{"compound": "bare Si(100), with buckled dimers (p(2×2))", "system": "surface Si atom (bonded to 3 Si, and to Cl of the adsorbate; 0.4 Å below the adsorbate-free surface's top heavy atom) beside reacted SiCl2 (split into ClSi (on Si) and Cl (on Si)), coverage 0.85 per nm²", "method": "r²SCAN on r²SCAN+rVV10 geometries", "remark": "other products may be lower", "ground-state Bader charge of Si [e]": 0.54, "final-state Bader charge of Si, including the core-hole charge [e]": -0.51}
{"compound": "alpha-quartz SiO2", "space_group": "P3_221, no. 154", "system": "point defect S_O, charge +2", "method": "DFT (r2SCAN)", "remark": "metastable, as the same atoms form a lower defect", "mean Bader charge on 2 Si atoms at 2.0 Å from the defect centre [e]": 3.12, "Bader charge of one O atom 2.3 Å from the defect center [e]": -1.35, "Bader charge of one O atom 2.5 Å from the defect center [e]": -1.58, "Bader charge of one O atom 2.7 Å from the defect center [e]": -1.59, "Bader charge of one O atom 2.8 Å from the defect center [e]": -1.59, "mean Bader charge on 3 O atoms at 3.0 Å from the defect centre [e]": -1.60}